Relaxed structures from a DFT study of interstitial Zn near the interface of amorphous Al2O3 on amorphous InGa3Zn2O8

They can include metastable forms and reference structures, such as a clean host or a free molecule. Learned potentials proposed many of the starting structures, and made any amorphous part.

A periodic cell (Al52Ga30In10O158Zn21, charge +2), relaxed in HSE06:
271
Lattice="11 0 0 0 11 0 0 0 25.3497" pbc="T T T"
Ga 8.36 3.856 0.18
O 7.876 9.255 0.287
O 0.257 9.908 0.262
In 2.515 4.008 0.369
Zn 3.422 1.055 0.535
Zn 5.283 10.274 0.736
O 6.018 7.008 0.901
Ga 9.57 9.058 0.922
Ga 5.571 5.192 1.004
Zn 8.07 0.891 1.066
O 3.7 5.52 1.113
Ga 3.19 7.296 1.133
O 5.706 3.06 1.178
O 8.926 5.321 1.23
In 10.892 6.164 1.225
O 1.394 7.763 1.267
O 8.995 2.679 1.545
O 3.466 10.335 1.611
O 0.377 0.946 1.744
O 2.875 2.458 1.711
Zn 0.006 2.86 1.681
Zn 1.494 10.002 1.839
O 6.352 0.299 2.052
O 9.017 10.567 2.176
O 9.82 7.757 2.321
O 0.698 4.511 2.362
Ga 5.933 2.034 2.641
O 4.063 8.019 2.59
Zn 8.267 6.365 2.806
O 5.867 5.388 2.879
Ga 10.327 0.368 3.222
Zn 8.697 3.566 3.254
Ga 5.579 7.21 3.275
O 7.247 7.923 3.291
Ga 3.821 9.776 3.416
Ga 2.775 2.005 3.476
In 7.318 9.934 3.481
O 0.4 9.827 3.564
O 7.293 2.295 3.832
O 2.728 0.266 3.934
O 4.603 2.454 3.91
Ga 10.728 8.077 3.903
O 0.975 6.746 3.991
Zn 4.672 4.551 4.055
Ga 1.247 4.839 4.098
O 9.989 1.861 4.28
O 8.659 5.128 4.291
O 5.412 9.873 4.339
O 1.738 2.963 4.579
O 3.041 5.225 4.855
O 8.657 10.661 4.935
O 2.996 8.919 5.027
O 5.136 7.226 5.128
Zn 1.613 10.31 5.131
Ga 8.265 1.481 5.22
Zn 2.407 7.107 5.287
Ga 5.405 2.373 5.642
O 9.998 8.029 5.565
O 5.872 4.165 5.673
O 0.482 4.698 5.833
Zn 10.649 2.931 5.9
Ga 4.721 8.886 5.912
O 6.625 1.115 6.14
In 7.777 4.926 6.202
Zn 4.818 5.899 6.44
O 8.716 2.807 6.507
Zn 10.661 6.362 6.509
In 2.397 3.873 6.577
In 9.083 9.525 6.703
O 0.593 10.314 6.699
O 3.956 2.397 6.775
O 4.541 10.439 6.968
O 1.468 7.134 7.117
O 7.046 9.14 7.156
O 9.175 5.676 7.445
O 0.922 2.492 7.471
Ga 6.301 10.79 7.468
O 6.32 5.982 7.656
Ga 0.888 8.746 7.728
Zn 1.464 0.631 7.778
O 3.623 5.109 7.759
O 4.245 8.027 7.757
O 8.805 0.176 8.138
O 10.15 8.662 8.361
Ga 4.395 1.902 8.487
In 8.017 2.203 8.502
Ga 3.849 9.761 8.623
O 6.098 1.193 8.716
Zn 2.952 6.724 8.747
In 6.189 7.809 8.761
O 3.117 0.683 8.884
O 2.049 9.42 8.925
Ga 5.441 4.818 8.958
O 7.112 3.982 9.096
Zn 8.764 5.122 9.231
Ga 0.353 2.749 9.255
O 9.624 3.198 9.536
O 5.513 9.736 9.538
O 0.249 0.868 9.696
O 4.46 3.297 9.66
O 1.598 3.972 9.841
Ga 9.568 10.984 9.848
Ga 9.512 7.906 9.896
O 4.859 6.301 9.968
O 7.786 7.335 9.958
Zn 1.911 0.03 10.375
O 10.048 6.223 10.353
Zn 6.263 0.252 10.589
O 8.185 1.031 10.59
O 2.055 6.942 10.569
Ga 3.065 3.368 10.848
O 9.822 9.476 10.947
In 0.725 5.422 11.176
O 2.99 9.809 11.344
O 2.418 1.775 11.524
In 9.109 2.618 11.688
Zn 7.868 6.34 11.745
Ga 4.483 6.358 11.784
Ga 2.202 8.279 11.873
O 10.966 3.544 11.999
O 3.557 4.685 12.047
O 5.304 1.041 12.077
O 8.217 4.486 12.174
O 6.104 6.93 12.413
Zn 3.664 0.169 12.548
O 10.284 1.107 12.827
Ga 1.065 1.585 12.825
Ga 9.875 9.116 12.833
O 8.512 7.876 12.944
O 3.493 7.457 12.952
O 0.638 8.326 12.976
O 0.617 5.653 13.282
Ga 6.181 1.889 13.415
O 1.954 0.098 13.514
Ga 6.761 8.268 13.547
O 8.026 2.14 13.628
O 5.991 3.698 13.679
Al 0.05 4.07 13.718
Zn 4.114 4.159 13.787
O 6.582 10.061 13.777
Al 7.816 4.115 13.855
O 1.282 2.873 14.089
Al 0.709 7.066 14.272
O 9.733 10.038 14.422
Ga 9.449 0.959 14.586
O 9.543 4.058 14.63
O 7.508 5.627 14.821
Al 3.745 7.511 14.796
O 4.221 5.731 15.024
O 5.527 1.387 15.12
O 5.783 7.64 15.084
O 3.374 9.315 15.062
Al 2.012 10.494 15.14
O 2.104 6.803 15.255
O 10.343 7.292 15.327
Al 6.495 10.872 15.309
O 3.314 3.452 15.509
Al 5.887 5.823 15.64
Al 8.786 6.51 15.757
O 8.086 0.403 15.907
O 10.544 1.922 15.906
Al 1.474 2.534 15.858
Al 2.581 5.155 15.899
Al 9.976 9.007 15.925
O 2.314 0.973 16.042
O 0.705 9.662 16.039
O 0.893 4.304 16.141
O 8.293 8.237 16.091
Al 4.822 2.726 16.17
Al 9.853 3.582 16.417
O 5.847 4.158 16.488
O 5.763 9.838 16.503
Al 6.61 8.244 16.727
Al 4.098 9.386 16.689
O 8.141 2.908 16.997
O 9.028 5.206 16.973
O 4.117 7.686 17.012
O 6.717 6.415 17.196
Al 7.349 4.459 17.389
Al 8.059 1.235 17.474
O 2.72 5.347 17.64
O 2.97 10.213 17.645
O 4.392 1.976 17.665
O 1.624 2.538 17.808
Al 1.209 9.628 17.767
Al 2.772 1.043 17.904
O 10.282 9.117 18.111
O 10.386 3.477 18.224
Al 1.254 4.366 18.211
Al 2.98 7.016 18.169
O 6.623 0.652 18.323
O 1.507 7.976 18.258
O 6.908 8.589 18.446
O 9.434 0.808 18.503
Al 0.008 1.811 18.55
O 0.976 0.2 18.595
O 0.208 5.761 18.583
Al 9.558 5.103 18.938
Al 7.333 6.901 18.951
Al 10.849 7.46 18.955
O 7.512 4.886 19.11
O 9.082 6.903 19.09
Al 5.231 1.612 19.212
Al 9.529 10.226 19.338
Al 6.47 10.128 19.352
O 3.507 0.946 19.653
O 3.608 6.837 19.806
O 4.872 9.37 19.767
O 1.965 4.266 20.024
O 6.023 2.997 20.128
O 8.026 9.968 20.232
O 0.551 1.879 20.262
O 6.161 6.635 20.303
Al 1.045 0.13 20.464
O 5.869 0.546 20.623
Al 6.238 4.79 20.55
O 2.186 9.714 20.594
Al 3.821 10.493 20.638
O 9.859 4.716 20.656
O 0.27 7.503 20.684
Al 3.019 5.498 20.781
Al 4.939 7.885 20.758
O 10.495 10.32 20.78
Al 1.408 3.042 21.189
O 4.46 4.67 21.426
Al 6.668 1.92 21.457
Al 0.147 5.807 21.485
Al 1.798 8.128 21.559
O 1.886 6.235 21.904
Al 7.746 9.641 21.932
O 8.352 2.381 21.953
O 3.649 8.144 22.012
Al 8.97 4.218 22.124
O 7.276 4.867 22.051
O 6.122 9.007 22.054
O 2.788 2.428 22.192
O 1.096 0.366 22.259
O 0.52 3.959 22.371
O 3.987 10.881 22.427
Al 4.205 3.391 22.637
Al 10.724 10.162 22.584
O 9.205 9.041 22.724
O 5.719 2.512 22.838
O 9.933 5.996 22.767
O 7.281 0.143 22.865
Al 2.582 0.807 22.982
O 0.892 8.808 23.062
Al 5.553 10.518 23.23
Al 8.523 1.38 23.434
Al 6.663 5.695 23.484
Al 9.382 7.444 23.506
O 5.133 6.415 23.605
Al 4.242 7.863 23.624
O 10.024 0.502 23.867
O 9.327 3.774 23.924
O 7.718 7.038 23.948
Al 0.085 3.992 24.034
O 4.047 3.404 24.413
O 5.407 9.101 24.477
O 2.094 0.576 24.632
O 5.122 0.753 24.748
Al 5.76 2.522 24.717
O 2.904 7.995 24.745
O 7.588 1.96 24.843
Al 1.078 8.394 24.815
O 6.672 4.505 24.852
O 0.946 5.188 24.998
O 10.338 7.669 24.99
O 0.527 2.621 25.081
Al 6.79 8.02 25.093
Al 0.39 0.776 25.153

A periodic cell (Al52Ga30In10O158Zn21, charge +1, net moment 1 μB), relaxed in HSE06:
271
Lattice="11 0 0 0 11 0 0 0 25.3497" pbc="T T T"
Ga 8.355 3.872 0.173
O 7.876 9.243 0.271
O 0.262 9.905 0.251
In 2.501 3.995 0.373
Zn 3.42 1.031 0.548
Zn 5.298 10.271 0.732
O 5.943 7 0.826
Ga 9.569 9.062 0.922
Ga 5.555 5.179 1.003
Zn 8.076 0.918 1.079
O 3.684 5.504 1.115
Ga 3.206 7.29 1.128
O 5.703 3.069 1.172
O 8.918 5.349 1.195
In 10.896 6.166 1.224
O 1.405 7.766 1.258
O 8.993 2.7 1.532
O 3.473 10.309 1.599
O 0.372 0.941 1.738
O 2.877 2.445 1.707
Zn 0.003 2.852 1.692
Zn 1.494 9.964 1.842
O 6.356 0.308 2.042
O 9.023 10.567 2.156
O 0.706 4.511 2.348
O 9.825 7.759 2.313
Ga 5.927 2.038 2.64
O 4.053 8.002 2.604
Zn 8.267 6.363 2.796
O 5.868 5.4 2.869
Ga 10.324 0.36 3.229
O 7.232 7.932 3.215
Zn 8.719 3.555 3.27
Ga 5.572 7.212 3.302
Ga 3.824 9.768 3.415
Ga 2.773 2.004 3.478
In 7.32 9.938 3.477
O 0.402 9.82 3.563
O 7.293 2.302 3.822
O 2.732 0.26 3.924
O 4.6 2.459 3.907
Ga 10.724 8.072 3.906
O 0.982 6.75 3.975
Zn 4.674 4.554 4.051
Ga 1.251 4.843 4.091
O 9.985 1.884 4.255
O 8.663 5.139 4.278
O 5.416 9.865 4.337
O 1.735 2.969 4.573
O 3.044 5.235 4.856
O 8.678 10.669 4.915
O 3.006 8.915 5.034
O 5.171 7.227 5.145
Zn 1.619 10.305 5.13
Ga 8.263 1.488 5.214
Zn 2.397 7.109 5.294
Ga 5.398 2.378 5.646
O 9.988 8.021 5.564
O 5.869 4.171 5.668
O 0.478 4.707 5.824
Zn 10.649 2.936 5.894
Ga 4.731 8.887 5.922
O 6.624 1.115 6.127
In 7.783 4.936 6.193
Zn 4.824 5.892 6.445
O 8.711 2.819 6.5
Zn 10.66 6.364 6.517
In 2.395 3.886 6.582
In 9.086 9.531 6.701
O 0.603 10.312 6.705
O 3.946 2.396 6.776
O 4.546 10.445 6.974
O 1.468 7.133 7.126
O 7.042 9.138 7.149
O 0.913 2.502 7.469
O 9.175 5.679 7.456
Ga 6.313 10.797 7.463
Zn 1.478 0.653 7.75
O 6.327 5.975 7.666
Ga 0.893 8.749 7.738
O 3.63 5.111 7.772
O 4.251 8.027 7.753
O 8.786 0.178 8.14
O 10.152 8.667 8.369
Ga 4.388 1.898 8.489
In 8.008 2.216 8.497
Ga 3.855 9.76 8.625
O 6.093 1.192 8.718
Zn 2.95 6.733 8.747
In 6.193 7.811 8.759
O 3.107 0.677 8.886
O 2.061 9.39 8.947
Ga 5.437 4.818 8.966
O 7.105 3.984 9.143
Zn 8.754 5.122 9.235
Ga 0.346 2.746 9.253
O 9.618 3.201 9.545
O 5.506 9.727 9.558
O 0.238 0.868 9.708
O 4.455 3.29 9.668
O 1.591 3.969 9.848
Ga 9.556 10.982 9.849
Ga 9.511 7.907 9.899
O 4.856 6.307 9.974
O 7.782 7.346 9.974
Zn 1.887 0.004 10.358
O 10.033 6.223 10.377
Zn 6.262 0.25 10.589
O 8.176 1.025 10.607
O 2.058 6.938 10.586
Ga 3.06 3.367 10.849
O 9.822 9.474 10.961
In 0.721 5.42 11.174
O 2.973 9.817 11.363
O 2.419 1.776 11.537
In 9.098 2.619 11.682
Zn 7.871 6.337 11.744
Ga 4.478 6.362 11.784
Ga 2.197 8.281 11.88
O 10.963 3.535 12.004
O 5.303 1.044 12.084
O 3.554 4.687 12.053
O 8.219 4.485 12.194
O 6.102 6.918 12.428
Zn 3.642 0.2 12.533
O 10.274 1.115 12.843
Ga 1.054 1.594 12.822
Ga 9.871 9.113 12.836
O 3.494 7.46 12.96
O 8.514 7.866 12.967
O 0.638 8.327 12.993
O 0.609 5.651 13.288
Ga 6.178 1.89 13.419
O 1.941 0.111 13.526
Ga 6.759 8.263 13.548
O 8.02 2.143 13.648
O 5.986 3.697 13.7
Al 0.039 4.067 13.713
Zn 4.109 4.16 13.787
O 6.586 10.055 13.786
Al 7.814 4.109 13.867
O 1.27 2.876 14.101
Al 0.707 7.062 14.276
O 9.729 10.036 14.429
Ga 9.447 0.959 14.59
O 9.544 4.059 14.644
O 7.506 5.621 14.836
Al 3.742 7.511 14.796
O 4.218 5.731 15.033
O 5.526 1.385 15.128
O 5.781 7.638 15.092
O 3.366 9.313 15.072
Al 2.006 10.496 15.142
O 2.103 6.801 15.261
O 10.345 7.289 15.339
Al 6.494 10.871 15.313
O 3.311 3.451 15.514
Al 5.884 5.822 15.645
Al 8.787 6.509 15.759
O 8.085 0.4 15.914
O 10.542 1.921 15.924
Al 1.471 2.535 15.864
Al 2.583 5.155 15.905
Al 9.975 9.005 15.924
O 0.701 9.664 16.047
O 2.311 0.972 16.051
O 8.293 8.233 16.1
Al 4.821 2.726 16.171
O 0.897 4.305 16.163
Al 9.851 3.582 16.424
O 5.842 4.159 16.5
O 5.76 9.837 16.507
Al 6.606 8.243 16.73
Al 4.095 9.386 16.694
O 8.138 2.909 17.002
O 9.027 5.207 16.98
O 4.12 7.688 17.023
O 6.713 6.414 17.204
Al 7.348 4.461 17.392
Al 8.056 1.236 17.476
O 2.724 5.349 17.648
O 4.39 1.976 17.667
O 2.968 10.213 17.653
O 1.625 2.538 17.817
Al 1.208 9.629 17.773
Al 2.77 1.044 17.907
O 10.283 9.117 18.122
O 10.383 3.478 18.229
Al 1.251 4.369 18.208
Al 2.982 7.018 18.177
O 6.62 0.649 18.321
O 1.507 7.975 18.259
O 6.907 8.59 18.449
O 9.431 0.809 18.507
Al 0.006 1.812 18.548
O 0.972 0.201 18.598
O 0.205 5.763 18.579
Al 9.556 5.104 18.94
Al 7.332 6.902 18.953
Al 10.848 7.46 18.958
O 7.514 4.885 19.112
O 9.08 6.904 19.096
Al 5.231 1.609 19.213
Al 9.529 10.228 19.342
Al 6.468 10.129 19.357
O 3.507 0.944 19.655
O 3.608 6.841 19.813
O 4.867 9.37 19.763
O 1.956 4.272 20.024
O 6.029 2.994 20.119
O 8.026 9.97 20.231
O 0.546 1.882 20.262
O 6.158 6.633 20.3
Al 1.04 0.134 20.466
Al 6.235 4.788 20.547
O 5.875 0.545 20.62
O 2.175 9.714 20.584
Al 3.81 10.485 20.636
O 9.862 4.714 20.655
O 0.271 7.499 20.685
Al 3.018 5.499 20.78
Al 4.949 7.892 20.772
O 10.491 10.324 20.785
Al 1.404 3.046 21.188
O 4.456 4.655 21.404
Al 6.67 1.92 21.453
Al 0.15 5.805 21.491
Al 1.798 8.131 21.559
O 8.353 2.377 21.948
O 1.891 6.238 21.906
Al 7.747 9.641 21.932
O 7.275 4.862 22.042
O 3.643 8.168 22.007
O 6.124 9.004 22.033
Al 8.969 4.218 22.122
O 2.785 2.432 22.187
O 1.099 0.368 22.256
O 0.52 3.965 22.37
O 3.985 10.889 22.417
Al 4.203 3.392 22.633
Al 10.724 10.166 22.591
O 9.206 9.04 22.721
O 5.716 2.511 22.828
O 9.925 5.998 22.761
O 7.28 0.141 22.862
Al 2.583 0.814 22.982
O 0.894 8.811 23.057
Al 5.548 10.529 23.23
Al 8.522 1.382 23.435
Al 6.655 5.693 23.472
O 5.121 6.409 23.515
Al 9.377 7.444 23.508
Al 4.242 7.86 23.614
O 10.025 0.502 23.861
O 9.326 3.769 23.914
O 7.709 7.037 23.934
Al 0.082 3.987 24.035
O 4.043 3.407 24.405
O 5.407 9.104 24.454
O 2.096 0.579 24.628
O 5.12 0.752 24.737
Al 5.756 2.525 24.713
O 2.907 7.981 24.735
O 7.582 1.963 24.836
O 6.663 4.503 24.834
Al 1.082 8.39 24.811
O 0.942 5.189 24.988
O 10.341 7.669 24.982
O 0.527 2.619 25.079
Al 6.785 8.019 25.082
Al 0.392 0.772 25.163
